When MgTi₂Pt₂ (#127) is calculated with DFT (r2SCAN), the atomic volume is 16.9 A^3/atom.
We ran SevenNet-0 (machine-learned potential) on AlIn2GaP3Sb (Pm) and found that its atomic volume is 25.7 A^3/atom.
When Nb₂VS₆ (#8) is calculated with vdW-DF2, the atomic volume is 21.1 A^3/atom.
When CrIr3 (Pm-3m) is calculated with DFT (r2SCAN), the atomic volume is 13.8 A^3/atom.